First-principles data

We ran r²SCAN with HSE06 band edges on an aluminum-on-silicon substitution in SiO$_{2}$ [Cc] (site 4a at 0 0.13 0) (remark: further charges may be stable) and found that its ZPL of the conduction-band-to-defect transition (initial charge state 0) is 4.72 eV, its structural relaxation energy after a defect of charge 0 captures an electron is 1.45 eV, its mean phonon energy ħω for electron capture at q = 0 is 89 meV, its S (Huang–Rhys, lower bound) for e⁻ capture at q = 0 is 16.4, its classical electron capture barrier ΔE$_{b}$ (initial charge 0) is 1.83 eV and its vertical emission energy for radiative electron capture by the 0 state is 3.27 eV.
When InPbAg$_{2}$Br$_{8}$ [P2/m] is calculated with r²SCAN+rVV10, the magnetic moment at the Ag site is 0.12 Bohr magnetons.
We ran r²SCAN with HSE06 band edges on As on P's site in BeSiAsP [I212121] (in the growth that favours it most) and found that its midgap formation energy is 0.03 eV.
We ran r²SCAN+U on the (1 2 $\bar{1}$) facet of MnMgBaF$_{7}$ [P2$_{1}$/c] (terminated by 4 F over F) and found that its E$_{SS}$ − E$_{V}$ (filled surface states) is 0.28 eV and its direction-averaged surface stress (tensile positive) is 0.5 N/m.
When a chemically disordered alloy of Zn(In$_{x}$Al$_{1-x}$)$_{2}$Te$_{4}$ (x = 0.75) [I$\bar{4}$] is calculated with r²SCAN+rVV10, the formation energy from the elements is -0.5 eV per atom.
We ran r²SCAN+U on the (0 1 0) facet of MnSiO$_{3}$ [Pbcn] (terminated by MnO$_{2}$ over Mn) and found that its Mn magnetic moment (topmost sites, within atomic spheres) is 3.88 Bohr magnetons.
When the (1 0 0) facet of AgRb$_{2}$Cl$_{3}$ [Pnma] (terminated by Rb over Cl, from the bulk band edges) is calculated with HSE06, the IP is 6.3 eV.
We ran r²SCAN with HSE06 band edges on a vacancy on the silicon sublattice in K2NiF4-type Ca$_{2}$SiO$_{4}$ and found that its emission linewidth at 300 K for electron capture by the -3 charge state is 0.61 eV.
We ran r²SCAN with HSE06 band edges on a scandium-on-magnesium substitution in alpha-MgSO$_{4}$ and found that its (+/-) defect level above the top of the valence band is 5.29 eV, its (+/-) defect level below the bottom of the conduction band is 2.50 eV, its (-/3-) defect level above the top of the valence band is 7.18 eV and its (-/3-) defect level below the bottom of the conduction band is 0.61 eV.
When Mn$_{4}$Bi$_{3}$LaO$_{12}$ [Pm] is calculated with r2SCAN, the theoretical E$_{g}$^SOC is 0.00 eV.
When the (1 1 0) facet of MgAg$_{2}$GeS$_{4}$ [Pmn2$_{1}$] (terminated by Mg over S, from the bulk band edges) is calculated with HSE06, the electron affinity is 3.9 eV.
When the (0 1 0) facet of CdHgTe$_{2}$ [Pmn2$_{1}$] (terminated by HgTe over HgTe and, on the other side, terminated by CdTe over CdTe) is calculated with r²SCAN+rVV10, the averaged surface energy E$_{surf}$ is 0.27 J m-2 and the mean direction-averaged surface stress (tensile positive) is 0.3 N/m.